First-principles data

At the DFT (r2SCAN) level, Sc2HfAu3 (Cmmm) shows a DOS at E$_{F}$ of 0.78 per eV per atom.
At the DFT (r2SCAN) level, orthorhombic Zn$_{3}$Sr (Pnma, no. 62) shows a DOS at E$_{F}$ of 0.49 per eV per atom.
According to DFT (r2SCAN), orthorhombic CdPt$_{2}$Ca$_{2}$ (Immm, no. 71) has a DOS at E$_{F}$ of 0.41 per eV per atom.
At the r2SCAN+rVV10 level, La5RhS4 (I4/mmm) shows a DOS at E$_{F}$ of 0.60 per eV per atom.
According to DFT (r2SCAN), tetragonal RhW$_{2}$Ta$_{3}$ (P4/mmm, no. 123) has a DOS at E$_{F}$ of 0.72 per eV per atom.
According to DFT (r2SCAN), orthorhombic Pt$_{3}$IrSc$_{4}$ (Pmmm, no. 47) has a DOS at E$_{F}$ of 0.49 per eV per atom.
According to DFT (r2SCAN), trigonal Ga$_{2}$Pt$_{2}$ScLa (P$\bar{3}$m1, no. 164) has a DOS at E$_{F}$ of 0.56 per eV per atom.
At the DFT (r2SCAN) level, orthorhombic PdMg$_{2}$La (Cmcm, no. 63) shows a DOS at E$_{F}$ of 0.52 per eV per atom.
According to r2SCAN+rVV10, hexagonal Nb$_{2}$Te$_{3}$Se (P$\bar{6}$m2, no. 187) has a DOS at E$_{F}$ of 0.40 per eV per atom.
At the DFT (r2SCAN) level, monoclinic AuCu$_{6}$Si$_{2}$ (C2/m, no. 12) shows a DOS at E$_{F}$ of 0.25 per eV per atom.
At the DFT (r2SCAN) level, PdAu2Ga6 (Immm) shows a DOS at E$_{F}$ of 0.36 per eV per atom.
According to DFT (r2SCAN), tetragonal Al$_{4}$Ni$_{15}$Mn (P4/mmm, no. 123) has a DOS at E$_{F}$ of 0.52 per eV per atom.
According to DFT (r2SCAN), orthorhombic ZnMo$_{2}$Ti$_{3}$ (Cmmm, no. 65) has a DOS at E$_{F}$ of 0.83 per eV per atom.
At the DFT (r2SCAN) level, orthorhombic In$_{2}$Ag$_{10}$Sr (Fmmm, no. 69) shows a DOS at E$_{F}$ of 0.29 per eV per atom.
According to DFT (r2SCAN), tetragonal NiScB$_{4}$ (I4/mmm, no. 139) has a DOS at E$_{F}$ of 0.27 per eV per atom.
At the DFT (r2SCAN) level, orthorhombic Ga$_{3}$ZnSc$_{4}$ (Pmm2, no. 25) shows a DOS at E$_{F}$ of 0.66 per eV per atom.